Simulation summary

Formula	Space group	Case	Theory	Remark	Result
cubic Ta (tantalum metal)	Im-3m	vacancy-mediated migration of Ni, on the Ta sublattice, in a pair with one Ta vacancy	RPBE on r²SCAN geometries	the same calculation in r2SCAN missed its lab check on differences between solutes	Q with thermal equilibrium vacancies 3.85 eV; activation energy for diffusion with a frozen-in vacancy concentration 0.90 eV
TaSi2	P6222	Au migration by the vacancy mechanism, on Ta's site, paired with a vacancy of Ta, rich limits set by the pure elements or spontaneous vacancies, ignoring other compounds	PBEsol on r²SCAN geometries	the same calculation in r2SCAN missed its lab check; an upper bound; diffusion in real samples may be far faster	activation energy of diffusion with equilibrium vacancies, Ta-rich 8.50 eV; activation energy of diffusion with equilibrium vacancies, Si-rich 6.75 eV
orthorhombic TiSi2 (titanium disilicide)	Fddd	Si vacancy hopping, diffusion of a constituent element, axes in order of increasing length (a < b < c), rich conditions set by equilibrium with the elemental solids or by vacancy formation energies falling to zero, other compounds disregarded	optB86b-vdW on r²SCAN geometries	the same calculation in r2SCAN missed its lab check; diffusion in real samples may be far faster	activation energy of diffusion with equilibrium vacancies, Ti-rich 2.10 eV; activation energy of diffusion with equilibrium vacancies, Si-rich 2.93 eV
CuAl2	I4/mcm	Ge migration by the vacancy mechanism, on Al's site, paired with a vacancy of Al, rich limits set by the pure elements or spontaneous vacancies, ignoring other compounds	DFT-r2SCAN	this method missed its lab check; diffusion in real samples may be far faster	activation energy of diffusion with equilibrium vacancies, Cu-rich 1.67 eV; activation energy of diffusion with equilibrium vacancies, Al-rich 1.91 eV
cubic HfN (hafnium mononitride)	Fm-3m	vacancy-mediated migration of Si, N sublattice, paired with V_N, rich limits at the elemental references or the onset of spontaneous vacancy formation, other compounds not considered	DFT-r2SCAN	this method missed its lab check; diffusion in real samples may be far faster	activation energy of diffusion with equilibrium vacancies, Hf-rich 3.29 eV; activation energy of diffusion with equilibrium vacancies, N-rich 4.17 eV
hexagonal Zr (zirconium)	P6_3/mmc	vacancy-mediated migration of Mo, on the Zr sublattice, in a pair with one Zr vacancy	optB86b-vdW on r²SCAN geometries	the same calculation in r2SCAN missed its lab check on differences between solutes; a lower path may be missing	Q with thermal equilibrium vacancies 2.59 eV; activation energy for diffusion with a frozen-in vacancy concentration 0.42 eV
tetragonal MoSi2 (molybdenum disilicide)	I4/mmm	vacancy-mediated migration of Au, Mo sublattice, paired with V_Mo, rich limits at the elemental references or the onset of spontaneous vacancy formation, other compounds not considered	DFT-r2SCAN	this method missed its lab check; may not be converged with the cell's size; an upper bound; diffusion in real samples may be far faster	activation energy of diffusion with equilibrium vacancies, Mo-rich 9.79 eV; activation energy of diffusion with equilibrium vacancies, Si-rich 8.37 eV
hexagonal TaN (tantalum mononitride)	P-6m2	vacancy-mediated migration of Ru, N sublattice, paired with V_N, rich limits at the elemental references or the onset of spontaneous vacancy formation, other compounds not considered	DFT-r2SCAN	this method missed its lab check; may not be converged with the cell's size; diffusion in real samples may be far faster	activation energy of diffusion with equilibrium vacancies, Ta-rich 4.30 eV; activation energy of diffusion with equilibrium vacancies, N-rich 6.95 eV
cubic W (tungsten)	Pm-3n	vacancy-mediated migration of Cu, on the W sublattice, in a pair with one W vacancy	RPBE on r²SCAN geometries	the same calculation in r2SCAN missed its lab check on differences between solutes	Q with thermal equilibrium vacancies 6.17 eV; activation energy for diffusion with a frozen-in vacancy concentration 2.70 eV
hexagonal VN (vanadium mononitride)	P-6m2	vanadium vacancy hopping, self-diffusion, rich conditions limited only by precipitation of the pure elements or spontaneous vacancies, not by secondary compounds	RPBE on r²SCAN geometries	the same calculation in r2SCAN missed its lab check; diffusion in real samples may be far faster	activation energy of diffusion with equilibrium vacancies, V-rich 6.55 eV; activation energy of diffusion with equilibrium vacancies, N-rich 4.60 eV
cubic TiC (titanium monocarbide)	Fm-3m	vacancy-mediated migration of Si, C sublattice, paired with V_C, rich limits at the elemental references or the onset of spontaneous vacancy formation, other compounds not considered	PBEsol on r²SCAN geometries	the same calculation in r2SCAN missed its lab check; diffusion in real samples may be far faster	activation energy of diffusion with equilibrium vacancies, Ti-rich 2.09 eV; activation energy of diffusion with equilibrium vacancies, C-rich 2.76 eV
cubic Al3Sc (scandium trialuminide)	Pm-3m	vacancy-mediated migration of Ga, Al sublattice, paired with V_Al, rich limits at the elemental references or the onset of spontaneous vacancy formation, other compounds not considered	DFT-r2SCAN	this method missed its lab check; diffusion in real samples may be far faster	activation energy of diffusion with equilibrium vacancies, Al-rich 2.55 eV; activation energy of diffusion with equilibrium vacancies, Sc-rich 1.89 eV
orthorhombic NiSi (nickel monosilicide)	Pnma	vacancy-mediated migration of Sn, substitutional on the Si site, paired with a Si vacancy, b < a < c setting, chemical potentials limited by the elemental phases or spontaneous vacancy formation, competing compounds neglected	DFT-r2SCAN	this method missed its lab check; an upper bound; diffusion in real samples may be far faster	activation energy of diffusion with equilibrium vacancies, Ni-rich 1.85 eV; activation energy of diffusion with equilibrium vacancies, Si-rich 2.79 eV
tetragonal WSi2 (tungsten disilicide)	I4/mmm	vacancy-mediated migration of Ag, W sublattice, paired with V_W, rich limits at the elemental references or the onset of spontaneous vacancy formation, other compounds not considered	RPBE on r²SCAN geometries	the same calculation in r2SCAN missed its lab check; may not be converged with the cell's size; an upper bound; diffusion in real samples may be far faster	activation energy of diffusion with equilibrium vacancies, W-rich 9.05 eV; activation energy of diffusion with equilibrium vacancies, Si-rich 8.14 eV
tetragonal Ti2N (dititanium nitride)	P4_2/mnm	vacancy-mediated migration of Cu, Ti sublattice, paired with V_Ti, rich limits at the elemental references or the onset of spontaneous vacancy formation, other compounds not considered	DFT-r2SCAN	this method missed its lab check; diffusion in real samples may be far faster	activation energy of diffusion with equilibrium vacancies, Ti-rich 5.79 eV; activation energy of diffusion with equilibrium vacancies, N-rich 3.59 eV
cubic Mo (molybdenum)	Im-3m	Mo vacancy hopping, diffusion of a constituent element	optB86b-vdW on r²SCAN geometries	-	Q with thermal equilibrium vacancies 4.08 eV
cubic RuAl (ruthenium aluminide)	Pm-3m	vacancy-mediated migration of Cu, Ru sublattice, paired with V_Ru, rich limits at the elemental references or the onset of spontaneous vacancy formation, other compounds not considered	optB86b-vdW on r²SCAN geometries	the same calculation in r2SCAN missed its lab check; an upper bound; diffusion in real samples may be far faster	activation energy of diffusion with equilibrium vacancies, Ru-rich 3.82 eV; activation energy of diffusion with equilibrium vacancies, Al-rich 2.56 eV
Ir	Fm-3m	Co migration by the vacancy mechanism, on Ir's site, paired with a vacancy of Ir	PBEsol on r²SCAN geometries	the same calculation in r2SCAN missed its lab check on differences between solutes	Q with thermal equilibrium vacancies 4.37 eV; activation energy for diffusion with a frozen-in vacancy concentration 2.53 eV
Re	P63/mmc	Cu migration by the vacancy mechanism, on Re's site, paired with a vacancy of Re	RPBE on r²SCAN geometries	the same calculation in r2SCAN missed its lab check on differences between solutes	Q with thermal equilibrium vacancies 4.70 eV; activation energy for diffusion with a frozen-in vacancy concentration 1.57 eV
cubic Rh (metallic rhodium)	Fm-3m	vacancy-mediated migration of Li, on the Rh sublattice, in a pair with one Rh vacancy	optB86b-vdW on r²SCAN geometries	the same calculation in r2SCAN missed its lab check on differences between solutes	Q with thermal equilibrium vacancies 3.65 eV; activation energy for diffusion with a frozen-in vacancy concentration 1.60 eV
cubic Nb (niobium metal)	Im-3m	Nb vacancy hopping, diffusion of a constituent element	RPBE on r²SCAN geometries	-	Q with thermal equilibrium vacancies 3.15 eV
cubic ZrN (zirconium mononitride)	Fm-3m	vacancy-mediated migration of Li, Zr sublattice, paired with V_Zr, rich limits at the elemental references or the onset of spontaneous vacancy formation, other compounds not considered	optB86b-vdW on r²SCAN geometries	the same calculation in r2SCAN missed its lab check; diffusion in real samples may be far faster	activation energy of diffusion with equilibrium vacancies, Zr-rich 6.24 eV; activation energy of diffusion with equilibrium vacancies, N-rich 3.42 eV
WC	P-6m2	Co migration by the vacancy mechanism, on W's site, paired with a vacancy of W, rich limits set by the pure elements or spontaneous vacancies, ignoring other compounds	RPBE on r²SCAN geometries	the same calculation in r2SCAN missed its lab check; diffusion in real samples may be far faster	activation energy of diffusion with equilibrium vacancies, W-rich 9.10 eV; activation energy of diffusion with equilibrium vacancies, C-rich 8.69 eV
cubic TiN (titanium mononitride)	Fm-3m	vacancy-mediated migration of Fe, N sublattice, paired with V_N, rich limits at the elemental references or the onset of spontaneous vacancy formation, other compounds not considered	PBEsol on r²SCAN geometries	the same calculation in r2SCAN missed its lab check; diffusion in real samples may be far faster	activation energy of diffusion with equilibrium vacancies, Ti-rich 2.33 eV; activation energy of diffusion with equilibrium vacancies, N-rich 4.86 eV
NiAl	Pm-3m	Sn migration by the vacancy mechanism, on Al's site, paired with a vacancy of Al, rich limits set by the pure elements or spontaneous vacancies, ignoring other compounds	RPBE on r²SCAN geometries	the same calculation in r2SCAN missed its lab check; an upper bound; diffusion in real samples may be far faster	activation energy of diffusion with equilibrium vacancies, Ni-rich 2.27 eV; activation energy of diffusion with equilibrium vacancies, Al-rich 3.32 eV
tetragonal titanium tantalum nitride (TiTaN2)	I4_1/amd	vacancy-mediated migration of Al, ordered compound, not a random alloy, X_N–V_N pair (X = migrating atom)	RPBE on r²SCAN geometries	the same calculation in r2SCAN missed its lab check; diffusion in real samples may be far faster	Ea for diffusion, equilibrium cv, vs. N2 2.44 eV
hexagonal V2AlC (vanadium aluminum carbide)	P6_3/mmc	vacancy-mediated migration of Si, on the Al sublattice, in a pair with one Al vacancy	optB86b-vdW on r²SCAN geometries	the same calculation in r2SCAN missed its lab check; diffusion in real samples may be far faster	equilibrium-vacancy diffusion activation energy with μ_Al set to bulk Al 3.48 eV
Nb2N	P-31m	Mo migration by the vacancy mechanism, on Nb's site, paired with a vacancy of Nb, rich limits set by the pure elements or spontaneous vacancies, ignoring other compounds	PBEsol on r²SCAN geometries	the same calculation in r2SCAN missed its lab check; a lower path may be missing; diffusion in real samples may be far faster	activation energy of diffusion with equilibrium vacancies, Nb-rich 6.37 eV; activation energy of diffusion with equilibrium vacancies, N-rich 4.76 eV
ZrB2	P6/mmm	Cu migration by the vacancy mechanism, on Zr's site, paired with a vacancy of Zr, rich limits set by the pure elements or spontaneous vacancies, ignoring other compounds	RPBE on r²SCAN geometries	the same calculation in r2SCAN missed its lab check; may not be converged with the cell's size; an upper bound; diffusion in real samples may be far faster	activation energy of diffusion with equilibrium vacancies, Zr-rich 9.15 eV; activation energy of diffusion with equilibrium vacancies, B-rich 6.17 eV
tetragonal IrO2 (iridium dioxide)	P4_2/mnm	vacancy-mediated migration of Al, Ir sublattice, paired with V_Ir, rich limits at the elemental references or the onset of spontaneous vacancy formation, other compounds not considered	DFT-r2SCAN	this method missed its lab check; diffusion in real samples may be far faster	activation energy of diffusion with equilibrium vacancies, Ir-rich 8.70 eV; activation energy of diffusion with equilibrium vacancies, O-rich 5.84 eV
cubic RuTi intermetallic	Pm-3m	vacancy-mediated migration of W, Ru sublattice, paired with V_Ru, rich limits at the elemental references or the onset of spontaneous vacancy formation, other compounds not considered	optB86b-vdW on r²SCAN geometries	the same calculation in r2SCAN missed its lab check; an upper bound; diffusion in real samples may be far faster	activation energy of diffusion with equilibrium vacancies, Ru-rich 6.86 eV; activation energy of diffusion with equilibrium vacancies, Ti-rich 5.33 eV
hexagonal TiB2 (titanium diboride)	P6/mmm	vacancy-mediated migration of Si, Ti sublattice, paired with V_Ti, rich limits at the elemental references or the onset of spontaneous vacancy formation, other compounds not considered	PBEsol on r²SCAN geometries	the same calculation in r2SCAN missed its lab check; may not be converged with the cell's size; an upper bound; diffusion in real samples may be far faster	activation energy of diffusion with equilibrium vacancies, Ti-rich 10.03 eV; activation energy of diffusion with equilibrium vacancies, B-rich 6.64 eV